Pt2Ag2O7 in Fd-3m, No. 227
functional: r²SCAN
crystal density: 9.39 g/cc
energy relative to competing phases: 12 meV/atom
cohesive energy per atom: 3.77 eV/atom
density of states at the Fermi energy: 0.28 per eV per atom

K6Rb6Cs2Si4Te3F24 in R-3m, No. 166
functional: HSE06
calculated band gap with SOC: 2.85 eV

Sn2In3ScHg2S12 in Imm2, No. 44
functional: r²SCAN+rVV10
modulus of rigidity: 21 GPa
elastic modulus (E): 57 GPa

Ni12Rh2O15 in C2/m
functional: r²SCAN+U
enthalpy of formation: -1.1 eV/atom

TiHf15O9N15 in R3, No. 146
functional: HSE06
calculated bandgap: 2.6 eV

V9NbO10 in I41/a, No. 88
functional: r²SCAN+U
cell volume per atom: 10 Å³/atom

Ir2In2Sn in Pcca
functional: r²SCAN
magnetic moment per atom: 0.0 μB per atom

Sr4NiPd3B4N4 in Pccm
functional: r²SCAN
enthalpy of formation: -0.9 eV/atom

MoScO2 in C2/c, No. 15
functional: r²SCAN+U
magnetic moment per atom: 0.0 μB per atom

Al4CoFe3 in P4/mmm, No. 123
functional: r²SCAN
modulus of rigidity: 99 GPa
elastic modulus (E): 243 GPa

Co8Sr3Si4 in I4/mmm, No. 139
functional: r²SCAN
magnetic moment per atom: 0.0 μB per atom

Nb4Ca3O12Cl2 in C2/c, No. 15
functional: r²SCAN
bulk elastic modulus: 71 GPa

ordered CdGe0.5Si0.5P2 in I-4, No. 82
functional: r²SCAN
optical dielectric constant calculated with r2SCAN: 10.16

Ca2HfO4 in Pbca
functional: r²SCAN+U, scaled to measurement
r²SCAN+U emission energy Eem of Mn²⁺: 2.05 eV

YBaHO2 in Imma, No. 74
functional: HISS
calculated Eg (HISS): 5.10 eV
calculated Eg^dir − Eg (HISS): 0.61 eV

BiAu2ThLa4 in I4/mcm, No. 140
functional: r²SCAN+rVV10
magnetic moment per atom: 0.3 μB per atom